Computed values

Calculations on an O atom (bonded to 1 In, 1 Ga and 2 Zn; 3.60 Å from the defect) at an O vacancy with one H 3.1 Å away (charge -1; as H on metal; the missing O was bonded to 3 Ga; the metals nearest to the vacant site are Ga at 1.6 Å, Ga at 2.3 Å, Ga at 2.6 Å, Ga at 3.0 Å and Zn at 3.2 Å) in amorphous mixed oxide of indium, gallium and zinc in the atomic proportions 1:4:1 with HSE06 on r²SCAN geometries (remark: such values missed their lab check; a learned potential made the glass; it may ionize in a larger cell; metals trap two of the electrons, and in HSE06 such forms are almost never as stable as charge +1; includes a lasting rearrangement of the glass) yield a NQCC C_Q for ¹⁷O of 2.65 MHz.
With r²SCAN+rVV10, we obtain for antipolar orthorhombic (Pbca) HfO2 with N on 3.12% of the anion sites and compensating vacancies on 1.56% of the O sites (clamped to the polar phase's (111) plane at +2% biaxial strain, in its own lowest orientation, Hf32O61N2 cell) a volume per cation of 33.86 Å³ and a mean biaxial stress (tension positive) of 8.2 GPa.
With ωB97X-D3(BJ), we obtain for the abstraction reaction RhF6 + GeH3 → RhF5 + GeH3F in the gas phase a Hirshfeld charge q(Rh) in the first product of 0.99 e, a new Ge–F bond length in the second product of 1.75 Å, a Mayer bond order of the second product's new germanium–fluorine bond of 0.92 and a net charge on Ge in the second product from Hirshfeld population analysis of 0.41 e.
Calculations on the etch step (*N)2SiF2 + HF(g) + iPrOH(g) → (*N)SiF3 + *NH + CH3(CH(CH3)(OH))(g) (HF breaking the Si-N back bond, with iPrOH as the proton's relay; once the site has reacted with 1 HF; the site also has a dative bond to *NH2) on (0001)-oriented β-Si3N4 covered by NH2 and NH species at respective areal densities of 6.0 and 6.0 per nm² (simulation box with 1.50 nm² in-plane area) with HSE06-D3(BJ)//r²SCAN+rVV10 (remark: the product has a lower form) yield a computed electronic band gap of the thin slab model at the end of the step, including surface states, with any evolved gas removed of 4.40 eV, a vacuum-aligned highest occupied level of the product slab, free of gaseous products of -5.15 eV and a position of the slab's lowest empty electronic level after the step and loss of any gaseous product (vacuum level set to zero) of -0.75 eV.
Calculations on cobalt substituted on a Si site at the CSL interface between C54-type TiSi2(001) and Ti-terminated TiN(111) (1 solute per 1.38 nm², 7:19 surface-cell coincidence, twist 4.2°, TiN strain -3.1% and -3.6%, axes set so that a < b < c) with DFT (PBEsol) (remark: not checked against measurements; an idealized interface, with no sites tried inside the TiN; may depend strongly on the coverage; the host has moments that may be an artifact; the interface was relaxed in a higher electronic state; the solute relaxes over 1 Å off that site) yield a min E_seg vs. substitutional solute in bulk TiSi2 (E_seg < 0: segregation favored) of -1.73 eV.
With r²SCAN + one-dimensional multiphonon theory with HSE06 coupling, we obtain for the vacancy-P pair (V_Ge–P_Si) in zinc-blende Si0.5Ge0.5 (ordered-alloy cell, N↑ − N↓ equivalent to 0 μB with defect charge -1 and 1 μB with defect charge -2) (remark: the same atoms are lower as another defect; one charge would lose its carrier to a band; such values missed their lab check badly, and real capture can be far faster) a direct multiphonon electron capture cross-section at 300 K, charge state -1 of 2.3e-18 cm².
With r²SCAN+rVV10, we obtain for the reaction Si-H + NH3 → Si-NH2 + H2 of one molecule with one Si-H bond in silicon-rich hydrogenated amorphous silicon nitride (SiN:H) with 13% H (modelled as Si52N56H16) (at one 1.49 Å bond picked as typical, with the attacked Si bonded to 1 H, 2 N and 1 Si, and the leaving H to 1 Si, in the product) (remark: the glass is a bond-switching model) a distance between the attacked Si and the N of the molecule of 1.71 Å.
Calculations on Ir-on-Ir(111) thermal ALD (Ir(hfac)(CO)2 → NH3) (doses: 10 Pa for 2 s then 100 Pa for 10 s, with 5 s purges, hfac: hexafluoroacetylacetonate) with a mean-field microkinetic model on rev-vdW-DF2 (worse than guessing on published processes) (remark: this model missed its lab check; the model has no sink for the precursor's carbon, so any that stays limits growth; rests on which adsorbates are assumed to crowd each other; the precursor may go on decomposing, so the real window may end far lower; the film may be impure) yield a minimum temperature of the ALD window, scanned from 50 to 400 °C of 325 °C.
With r2SCAN meta-GGA, we obtain for an O atom (bonded to 1 In, 1 Ga and 1 Zn; 3.91 Å from the defect) at interstitial H (charge +1; as a hydroxyl; nearest metals Zn at 2.5 Å, In at 2.6 Å, In at 2.6 Å, In at 3.3 Å and Zn at 3.4 Å) in amorphous In-Ga-Zn oxide (In:Ga:Zn = 4:1:1) (remark: not checked against measurements; a learned potential made the glass; without the cell's charged background, about 0.2 eV higher per unit of positive charge; with the core hole its sign may differ) an initial-state ΔBE(O 1s) vs. the O mean in the defect-free film of 0.06 eV and an initial-state O 1s core-level binding energy shift relative to the same atom in the defect-free structure of 0.14 eV.
Calculations on polar orthorhombic (Pca21) Hf0.5Zr0.5O2 with La on 3.12% of the cation sites and H on 1.56% of the anion sites (no applied stress, random alloy modelled by one Zr16Hf15LaO63H SQS, single-domain, axis convention: 1 the longest axis, 3 parallel to P on the fluorite-referenced branch) with DFT-LDA (remark: not checked against measurements) yield a piezoelectric coefficient e33 of -1.64 C/m², a piezoelectric coefficient e31 of -1.24 C/m², a piezoelectric coefficient e32 of -1.51 C/m², a piezoelectric coefficient e15 of -0.17 C/m² and a piezoelectric coefficient e24 of 0.70 C/m².
With RPBE on rescaled r²SCAN geometries, we obtain for cleavage along a (0001) plane doped with Se at Ru sites in Ru (space group P6_3/mmc) (1 Se per 4 primitive in-plane unit cells (planar density 3.95 × 10¹⁴ cm⁻²), electrically neutral cell, fracture plane between layers initially 2.13 Å apart) (remark: not checked against measurements) a rigid ΔW_sep per Se atom (doped minus pure crystal) of -2.31 eV, a critical stress σc for rigid cleavage, estimated at the r²SCAN peak-stress opening of 25.4 GPa and an estimated change in peak cohesive stress (σ_max − σ_max,pure)/σ_max,pure at the r2SCAN peak-traction opening of -27.3 %.
Calculations on the Si-N pair (Si_Ge–N_O) in tetragonal GeO2 (charge 0, spin 1/2, about C2v symmetry, nucleus: O with 3 Ge at 1.87 to 1.90 Å, 2.88 Å from the atom with the most spin, mean of 2 alike) with HSE06 hybrid DFT yield a ¹⁷O Fermi contact term of 2.76 MHz, an anisotropic ¹⁷O hyperfine coupling constant b (A∥ = a + 2b) of 0.28 MHz, a ¹⁷O quadrupole coupling constant of 7.81 MHz, a quadrupole asymmetry parameter of 0.20, a net unpaired spin inside the atomic Voronoi polyhedron of -0.004 electrons and an integrated p spin density inside the atomic PAW sphere of -0.003 electrons.
With harmonic transition-state theory on optB88-vdW//rev-vdW-DF2, we obtain for MoOF4* → MoOF3* + F* on Mo(321) (remark: the same calculation in rev-vdW-DF2 missed its lab check on barriers; it probably has a faster way to split; no saddle, as the path falls straight to the products; further bonds break past the saddle) a log10(kf/s⁻¹) at 200 °C of 12.8, a log10(kf/s⁻¹) at 300 °C of 12.8, a log10(kf/s⁻¹) at 400 °C of 12.9, a base-10 logarithm of the per-site reverse rate constant in s⁻¹ at 300 °C and unit coverages of -0.3 and a base-10 logarithm of the reactive sticking coefficient at 300 °C of 0.0.
Calculations on the post-reaction complex for the gas-phase ligand metathesis In(C2H5)F2 + Zn(C2H5)2 → In(C2H5)2F + Zn(C2H5)F (spin multiplicity 1) with ωB97X-D3(BJ) yield a ΔS(298 K, 1 bar) relative to separated reactants of -183.4 J/(mol K), a F–Zn distance for the extra bond between the two reactants of 1.95 Å, a bond order (Mayer) of the additional F···Zn bonding interaction between the reactants of 0.42 and a Σq_Hirshfeld (atoms of reactant 1) of -0.18 e.
With r²SCAN on HSE06 geometries, we obtain for the vacancy-In pair (V_Ga–In_Ga) in beta-Ga2O3 (charge -2, spin 1/2, on the Ga site with 4 O at a mean 1.84 Å and the Ga site with 6 O at a mean 2.00 Å, about Cs symmetry, nucleus: Ga with 6 O at 1.93 to 2.06 Å, part of the defect, 3.59 Å from the atom with the most spin) (remark: the isotropic part lacks core polarization; in a test radical the isotropic part was over 25% off the all-electron value) an A_iso(⁶⁹Ga) of -3.01 MHz and a Ga-69 dipolar hyperfine constant A_dip (A∥ = A_iso + 2A_dip) of 0.43 MHz.
Calculations on the etch step (*Ge)2(*GeH)Ge(SH) + HF(g) + HF(g) → (*Ge)(*GeH)GeF(SH) + *GeH + HF(g) (HF breaking the Ge-Ge back bond, with a second HF as the proton's relay) on Ge(100)-(2×1) with one SH and one H on each dimer, all SH on the same side of the dimer row (site atom Ge initially bonded to S (2.26 Å) and three Ge (2.45, 2.46, 2.50 Å), 1.28 nm² supercell) with HSE06-D3(BJ)//r²SCAN+rVV10 (remark: not checked against measurements) yield a pre-reaction coadsorption energy of both molecules, negative when bound of -0.86 eV, a reaction energy ΔE = E(separated products) − E(separated reactants) of 0.68 eV, an energy of reaction at the most favorable site found, from isolated reactants to desorbed products of 0.38 eV and an energy change from the separated reactants to the products as adsorbed, desorption not included of 0.25 eV.
Calculations on He migration by the interstitial mechanism in HfN (space group Fm-3m) with RPBE + harmonic transition-state theory on rescaled r²SCAN geometries and vibrations (remark: not checked against measurements; most of the impurity would be trapped at vacancies, so a measured diffusivity would be lower) yield a log₁₀[D(100 °C)/(m² s⁻¹)] of -19.6, a log₁₀[D(400 °C)/(m² s⁻¹)] of -13.6, a log₁₀[D(800 °C)/(m² s⁻¹)] of -10.8, a diffusion Ea (local Arrhenius slope, 400 °C) of 0.99 eV and a log₁₀[D₀/(m² s⁻¹)] at 400 °C of -6.2.
With r²SCAN+rVV10//rev-vdW-DF2, we obtain for SiHCl2 on Si-terminated PtSi(011) (cell axes b < a < c) pre-covered with 15.8 Si/nm² (slab area 1.58 × 10⁻¹⁴ cm² per cell) (remark: the same calculation in rev-vdW-DF2 missed its lab check on clean surfaces; the surface itself rearranges; the layer rearranges into a higher form than its reference, and a lower one may exist; the search may have missed a lower arrangement of the layer) a formation energy (gas-phase references: HCl, SiH4, H2) of -2.40 eV and an adsorption energy penalty vs. the clean surface (positive = weaker binding) of 0.45 eV.
With r²SCAN+rVV10//rev-vdW-DF2, we obtain for SiH3Cl* dissociation to SiH3* + Cl* on the (112) face of Si-terminated tetragonal WSi2 carrying 4.8 CH3 per nm² (slab area 1.24 × 10⁻¹⁴ cm² per cell) (remark: the same calculation in rev-vdW-DF2 missed its lab check on clean surfaces' barriers; the barrier may be too high, as the path starts above the reactants' lowest state; the surface itself rearranges; the layer rearranges into a higher form than its reference, and a lower one may exist; DFT didn't follow the whole path; it binds differently on the clean surface) a coverage-induced shift of the transition-state energy from its clean-surface value, both relative to the gas phase of 1.53 eV.
Calculations on interstitial F in 4H-SiC (space group P63mc) (4H polytype, charge +1, no free-carrier scattering, 1e20 defects/cm³, averaged over directions) with HSE06 (partly with r²SCAN force constants) + T-matrix and Boltzmann transport (remark: the same calculation in r2SCAN missed its lab check on dopants that give free carriers; the defect's scattering is probably a little low; rough, as an atom is too loosely held to be harmonic) yield a kL (T = 200 K) of 464 W/mK, a kL (T = 400 K) of 190 W/mK and a kL (T = 600 K) of 124 W/mK.
Calculations on the surface reaction MoCl(a) → Mo(a) + Cl(a) over Si-terminated Mo3Si(110) precovered by Si at 5.9 per nm² (slab area 1.35 × 10⁻¹⁴ cm² per cell) with harmonic transition-state theory on rev-vdW-DF2 (remark: this method missed its lab check on clean surfaces' barriers; the surface itself rearranges; the products may have a lower form, or attract) yield a base-10 logarithm of the per-site reverse rate constant in s⁻¹ at 300 °C and unit coverages of 13.1.
With r²SCAN molecular dynamics, we obtain for a primary Al recoil in AlAs (space group F-43m) (E_PKA = 9.09 eV, single run, coordination 4 As, 144-atom box, 0 K, recoil angle ≈3° to [-1-1-1] and 68° to a PKA-to-neighbor bond vector, impact parameter b = 2.1 Å for As 4.2 Å ahead) an E_pot(t = 4.11 fs) − E_pot(perfect crystal) of 0.40 eV, an E_pot(t = 5.53 fs) − E_pot(perfect crystal) of 0.64 eV, an E_pot(t = 8.45 fs) − E_pot(perfect crystal) of 1.16 eV, an E_pot(t = 11.46 fs) − E_pot(perfect crystal) of 1.65 eV, an E_pot(t = 16.17 fs) − E_pot(perfect crystal) of 2.28 eV and an E_pot(t = 24.56 fs) − E_pot(perfect crystal) of 3.31 eV.
Calculations on a free-standing (210) slab of antipolar orthorhombic (Pbca) HfO2 with 8 cation layers (orientation given for a 10.0 × 5.2 × 5.0 Å bulk cell, each surface carrying 3 adsorbed H2O per 73 Å²) with r²SCAN+rVV10 (remark: not checked against measurements) yield an E − E_ref (ref.: bulk monoclinic P21/c with isolated H2O at 0 K) of 218.3 meV per cation and an energy of the uncleaved crystal above the bulk monoclinic phase (space group P21/c) of 24.0 meV per cation.
With r²SCAN+rVV10, we obtain for the band of the bend of CH bonded to two C and Cu (mixed with the bend of CH bonded to two C; the 3rd highest in wavenumber of 8 such; 2 modes per cell) at the reacting site after the step RuCp2 → Ru(C5H5)* + C5H5* on bare Cu(111) (0.9 nm² cell) (remark: the product may have lower forms) a relative weight of the specified vibration in the band of 50 %.